{"compound": "NbWAl6(010) surface", "space_group": "C2/m, no. 12", "system": "film 9.7 angstroms in thickness", "method": "AM05", "E_vac − EF [eV]": 4.12}
{"compound": "HfNb2Se6", "space_group": "C2/m", "system": "sheet, 2 layers", "method": "rVV10", "E_vac − EF [eV]": 5.31}
{"compound": "Ga3NAsSb(010) surface", "space_group": "Imm2, no. 44", "system": "film 9.8 angstroms in thickness", "method": "DFT (LDA)", "E_vac − EF [eV]": 4.11}
{"compound": "ZrTiSn", "system": "(001) film, about 8 Å thick (on the ordered crystal's own axes), with Ga for the outermost Sn", "method": "PBEsol+SOC", "E_vac − EF [eV]": 3.61}
{"compound": "La2RuAlO6(11-20) surface", "space_group": "R-3, no. 148", "system": "film 8.3 angstroms in thickness", "method": "DFT-PBEsol", "E_vac − EF [eV]": 4.28}
{"compound": "MnNi3(100) surface", "space_group": "I4/mmm, no. 139", "system": "film 5.2 angstroms in thickness", "method": "DFT-r2SCAN", "remark": "not the ground state", "E_vac − EF [eV]": 4.67}
{"compound": "Cu2SiS3", "system": "slab model of the (010) surface, thickness: approx. 11 Å, indexing: ordered cell, substitution: Te for outermost S", "method": "HSEsol", "remark": "doubtful: this k-mesh is coarse for a metal", "E_vac − EF [eV]": 3.89}
{"compound": "SrLa2Sn2", "space_group": "P4/mbm", "system": "(100) surface, 13.5 Å film", "method": "SG4", "E_vac − EF [eV]": 3.44}
{"compound": "SrMg2PtSi(100) surface", "space_group": "I4mm, no. 107", "system": "film 6.6 angstroms in thickness", "method": "r²SCAN+D3(BJ)", "E_vac − EF [eV]": 3.55}
{"compound": "YRu4P2(001) surface", "space_group": "P42/mnm, no. 136", "system": "film 5.6 angstroms in thickness", "method": "vdW-DF2", "E_vac − EF [eV]": 4.25}
{"compound": "Sc3IrGa5(10-10) surface", "space_group": "P-62m, no. 189", "system": "film 5.7 angstroms in thickness", "method": "HISS", "E_vac − EF [eV]": 3.93}
{"compound": "rhombohedral Ni3Se2(10-10) surface", "system": "film 10.3 angstroms in thickness", "method": "HSEsol", "E_vac − EF [eV]": 5.27}
{"compound": "YFeGe2(11-20) surface", "space_group": "R-3m, no. 166", "system": "film 8.0 angstroms in thickness", "method": "v2-sregTM", "remark": "not the ground state; doubtful", "E_vac − EF [eV]": 4.12}
{"compound": "InSnBi(100) surface", "space_group": "I4mm, no. 107", "system": "film 7.2 angstroms in thickness", "method": "DFT-HSE06", "E_vac − EF [eV]": 3.82}
{"compound": "SrCu2AsSb(100) surface", "space_group": "P4/nmm, no. 129", "system": "film 6.6 angstroms in thickness", "method": "r²SCAN+SOC", "E_vac − EF [eV]": 4.07}
{"compound": "ZrInSeS(11-20) surface", "space_group": "R3m, no. 160", "system": "film 7.2 angstroms in thickness", "method": "DFT-HSE06", "E_vac − EF [eV]": 4.07}
{"compound": "CoPt4Ni4(100) surface", "space_group": "I4/mmm, no. 139", "system": "film 15.8 angstroms in thickness", "method": "HISS", "remark": "doubtful", "E_vac − EF [eV]": 4.57}
{"compound": "In3GaN4(11-20) surface", "space_group": "R-3m, no. 166", "system": "film 4.8 angstroms in thickness", "method": "DFT-PBEsol", "remark": "doubtful", "E_vac − EF [eV]": 4.63}
{"compound": "Ti3WIr2", "system": "slab model of the (110) surface, roughly 9 Å in thickness, a {110} face of the cubic parent, outermost iridium substituted with nickel", "method": "rev-vdW-DF2", "E_vac − EF [eV]": 4.30}
{"compound": "Ga2AsSb(100) surface", "space_group": "P21, no. 4", "system": "film 7.6 angstroms in thickness", "method": "DFT-PBEsol", "remark": "doubtful", "E_vac − EF [eV]": 4.29}
{"compound": "Sr6Pt2Au(11-20) surface", "space_group": "P-31m, no. 162", "system": "film 14.8 angstroms in thickness", "method": "HISS", "E_vac − EF [eV]": 2.58}
{"compound": "BaIr2PdGa4(11-20) surface", "space_group": "R-3m, no. 166", "system": "film 10.6 angstroms in thickness", "method": "BEEF-vdW", "E_vac − EF [eV]": 3.98}
{"compound": "Hf2PdCu2(100) surface", "space_group": "P4/mbm, no. 127", "system": "film 6.8 angstroms in thickness", "method": "DFT-HSE06", "E_vac − EF [eV]": 3.73}
{"compound": "NbSiC2(100) surface", "space_group": "Pmn21, no. 31", "system": "film 7.9 angstroms in thickness", "method": "DFT-r2SCAN", "E_vac − EF [eV]": 4.17}